Simulation summary

Q: What does LDA give for a neutral Al-on-As antisite (site 2 of 6) in InGaAl4As6 (P3m1) (48-atom cell) (remark: doubtful)?
A: The net spin magnetic moment per cell is 0.145 Bohr magnetons and the max. atomic spin moment m_s is 0.013 Bohr magnetons.

Task: estimate the PBEsol result for a neutral Sc-on-Sr antisite (site 2 of 2) in Sr3ScTa2O9 (P-3m1) (30-atom cell).
Answer: N(E) within ~0.4 eV of E_F 0.193 states/eV per atom